DFT results

r2SCAN run on Ti4C2AsSe (space group P-6m2), neutral Ti vacancy (site 1 of 2), 32-atom cell finished: mean radial shift ⟨Δr⟩ of the defect's first neighbours (negative if inward) = 0.111 Å, greatest distance moved by any host atom = 0.112 Å
r2SCAN run on InSb₂O₄Br (space group No. 123), neutral vacant Br site, supercell size: 32 atoms finished: mean radial shift ⟨Δr⟩ of the defect's first neighbours (negative if inward) = 0.016 Å, greatest distance moved by any host atom = 0.080 Å
r2SCAN run on Nb₂Ti₂C₃ (space group No. 2), neutral Nb on the Ti site, supercell size: 28 atoms finished: mean radial shift ⟨Δr⟩ of the defect's first neighbours (negative if inward) = 0.025 Å, greatest distance moved by any host atom = 0.032 Å
r2SCAN run on Sn₂Pd (space group No. 225), neutral vacant Sn site, supercell size: 24 atoms finished: mean radial shift ⟨Δr⟩ of the defect's first neighbours (negative if inward) = 0.077 Å, greatest distance moved by any host atom = 0.119 Å
r2SCAN run on Be₄B (space group No. 129), neutral B on the Be site (11-fold site), supercell size: 40 atoms finished: mean radial shift ⟨Δr⟩ of the defect's first neighbours (negative if inward) = -0.031 Å, greatest distance moved by any host atom = 0.076 Å
r2SCAN run on CuHg2GaTe4 (space group I-4), neutral Te-on-Hg antisite (site 1 of 2), 32-atom cell finished: mean radial shift ⟨Δr⟩ of the defect's first neighbours (negative if inward) = 0.153 Å, greatest distance moved by any host atom = 0.661 Å
r2SCAN run on TiSnS2Se2 (space group Cm), neutral Se vacancy (site 3 of 3), 36-atom cell finished: mean radial shift ⟨Δr⟩ of the defect's first neighbours (negative if inward) = 0.356 Å, greatest distance moved by any host atom = 0.448 Å
r2SCAN run on Ti6N2O (space group P-31m), neutral Ti vacancy, 27-atom cell finished: mean radial shift ⟨Δr⟩ of the defect's first neighbours (negative if inward) = 0.100 Å, greatest distance moved by any host atom = 0.103 Å